- SrRhTeO6(10-10) surface (P-31c), top layer Te (out of RhTe), then half a layer of O, half a layer of O, Rh (out of RhTe) and Sr2O4: r2SCAN specific surface energy 1.13 J m⁻²
- Ta4AlC3(10-10) surface (P6_3/mmc), top layer Ta2AlC2, then Ta4C2: r2SCAN specific surface energy 2.90 J m⁻²
- LaMgZn(10-10) surface (P-62m), top layer La, then Zn: r2SCAN specific surface energy 1.06 J m⁻²
- YCoGa(001) surface (Pnma), top layer Y, then Ga: r2SCAN specific surface energy 1.68 J m⁻²
- Ga2TeS2 (I41md), (110) surface, ending in Ga over half a plane of S and Te: r²SCAN+rVV10 specific surface energy 0.66 J m⁻²
- BiMnGaO5 (Pbam), (100) surface, ending in BiO2 over GaO2: r²SCAN+U specific surface energy 0.91 J m⁻²
- SrCa2O3(10-12) surface (P-3m1), top layer SrCa2O3, then SrCa2O3: r2SCAN specific surface energy 0.69 J m⁻²
- Fe3Si(111) surface (Fm-3m), top layer half a layer of Fe, then Fe and Si: r2SCAN specific surface energy 2.41 J m⁻²
- BaLa2PtO5(110) surface (P4/mbm), top layer La, then half a layer of Ba2O2 and 2 O: r2SCAN (remark: The ionisation energy lies outside the usual range, so it may be wrong) specific surface energy 1.42 J m⁻²
- BaIr2O6 (P-31m), (0001) surface, ending in half a plane of Ba over 3 O: r2SCAN specific surface energy 0.73 J m⁻²
- Ti2Ir(101) surface (I4/mmm), top layer Ti, then Ir: r2SCAN specific surface energy 2.56 J m⁻²
- Rb2NaMoF6 (Fm-3m), (111) surface, ending in half a plane of Na over RbF3: r²SCAN+U specific surface energy 0.50 J m⁻²